When IrNi5 (space group Cmmm) (-1.5% biaxial strain in the (010) plane) is calculated with r2SCAN, the volume is 11 A^3/atom.

We ran HSE06 on Ni<sub>7</sub>Au (space group Fm-3m) (remark: doubtful) and found that its volume is 12 A^3/atom.

We ran r2SCAN+rVV10 on Al<sub>4</sub>Ga<sub>3</sub>P<sub>6</sub>Sb (space group R3m) and found that its volume is 21 A^3/atom.

We ran LDA on AgIn2SnBi (space group P3m1) and found that its volume is 26 A^3/atom.